When the (001) facet of Co-Ni compound Co13Ni2 in P-1 (slab: large) is calculated with RPBE (remark: relaxed again to a b axis 9% longer than its try's), the oxygen adsorption energy calculated with the RPBE functional is 0.036 eV.

When the (110) facet of Hf-Ta-Rh compound Hf2Ta2Rh in I4/mmm (slab: large) is calculated with RPBE, the oxygen adsorption energy calculated with the RPBE functional is -2.424 eV.

When rock-salt HfC(100) surface in Fm-3m is calculated with RPBE, the oxygen adsorption energy calculated with the RPBE functional is 0.13 eV.

When the (110) facet of La-Au-Cd compound LaAu5Cd in I-4m2 (slab: large) is calculated with RPBE, the oxygen adsorption energy calculated with the RPBE functional is -0.47 eV, the ΔE_ads(OOH) at the RPBE level is 2.45 eV and the ΔE(*O) − ΔE(*OOH) (GGA-RPBE) is -2.92 eV.

When the (10-10) surface of YNi5 in P6/mmm is calculated with RPBE, the oxygen adsorption energy calculated with the RPBE functional is -1.695 eV, the ΔE_ads(OOH) at the RPBE level is 3.35 eV and the ΔE(*O) − ΔE(*OOH) (GGA-RPBE) is -5.04 eV.

When eta2-CuAl is calculated with RPBE (remark: −1.10 eV and −1.57 eV on other faces), the oxygen adsorption energy calculated with the RPBE functional is -1.47 eV.

When B2 FeCo(110) surface in Pm-3m is calculated with RPBE, the oxygen adsorption energy calculated with the RPBE functional is -0.427 eV.

When the (010) facet of Ti-Mo-Co compound Ti4MoCo in Cmmm is calculated with RPBE, the oxygen adsorption energy calculated with the RPBE functional is -2.65 eV, the ΔE_ads(CO) at the RPBE level is -3.16 eV and the ΔE(*O) − ΔE(*CO) (GGA-RPBE) is 0.51 eV.

We ran RPBE on pyrite IrO2(100) surface (slab: large) and found that its oxygen adsorption energy calculated with the RPBE functional is 1.71 eV.

We ran RPBE on Sr2Pt10H (strontium platinum hydride) in Cmm2 (remark: +0.55 eV on another face) and found that its oxygen adsorption energy calculated with the RPBE functional is -0.08 eV.

When TiWB2 (titanium tungsten boride) in Amm2 is calculated with RPBE (remark: −1.47 eV on another face), the oxygen adsorption energy calculated with the RPBE functional is -1.99 eV.

When the (103) facet of NdNi2Ge2 (neodymium nickel germanide) in I4/mmm is calculated with RPBE, the oxygen adsorption energy calculated with the RPBE functional is -0.70 eV, the ΔE_ads(CO) at the RPBE level is -1.19 eV and the ΔE(*O) − ΔE(*CO) (GGA-RPBE) is 0.49 eV.

We ran RPBE on the (20-1) surface of Fe3Ga4 in C2/m and found that its oxygen adsorption energy calculated with the RPBE functional is -0.14 eV, its carbon adsorption energy calculated with the RPBE functional is 2.42 eV and its ΔE_C* − ΔE_O* (RPBE) is 2.56 eV.

When the (11-20) facet of Zr-Fe-Al compound Zr2Fe3Al in P63/mmc (slab: large) is calculated with RPBE, the oxygen adsorption energy calculated with the RPBE functional is -2.412 eV.

When the (130) facet of ZnNiPt2O6 (zinc nickel platinum oxide) in Cmmm is calculated with RPBE, the oxygen adsorption energy calculated with the RPBE functional is 2.139 eV, the ΔE_ads(OOH) at the RPBE level is 3.38 eV and the ΔE(*O) − ΔE(*OOH) (GGA-RPBE) is -1.24 eV.

When the (001) facet of GdCoSi (gadolinium cobalt silicide) in P4/nmm is calculated with RPBE, the oxygen adsorption energy calculated with the RPBE functional is -1.516 eV.

We ran RPBE on ε-Hf3N2(01-15) surface and found that its oxygen adsorption energy calculated with the RPBE functional is -3.33 eV.

When the (0001) facet of Y-Fe compound YFe3 in R-3m is calculated with RPBE, the oxygen adsorption energy calculated with the RPBE functional is -1.596 eV.

We ran RPBE on the (111) surface of CeSn3 in Pm-3m and found that its oxygen adsorption energy calculated with the RPBE functional is -0.43 eV.

We ran RPBE on the (001) surface of MgAg6Zn6 in Immm (remark: relaxed again to a volume 8% larger than its try's) and found that its oxygen adsorption energy calculated with the RPBE functional is 0.59 eV.

When the (20-1) facet of Cu2TiTe3 (copper titanium telluride) in C2/m is calculated with RPBE, the oxygen adsorption energy calculated with the RPBE functional is 0.42 eV, the ΔE_ads(OH) at the RPBE level is -0.05 eV and the ΔE(*O) − ΔE(*OH) (GGA-RPBE) is 0.47 eV.

We ran RPBE on the (01-12) surface of SrAg3As2 in R-3m (slab: large) (remark: relaxed again to a volume 9% larger than its try's) and found that its oxygen adsorption energy calculated with the RPBE functional is 0.054 eV, its ΔE_ads(OOH) at the RPBE level is 3.61 eV and its ΔE(*O) − ΔE(*OOH) (GGA-RPBE) is -3.55 eV.

We ran RPBE on the (211) facet of CdPd3O4 (cadmium palladium oxide) in Pm-3n and found that its oxygen adsorption energy calculated with the RPBE functional is 1.86 eV, its ΔE_ads(OH) at the RPBE level is 0.02 eV and its ΔE(*O) − ΔE(*OH) (GGA-RPBE) is 1.84 eV.

We ran RPBE on the Nb-Pd-Pt compound Nb6PdPt in Pm-3 (remark: −2.82 eV and −2.02 eV on other faces) and found that its oxygen adsorption energy calculated with the RPBE functional is -3.062 eV.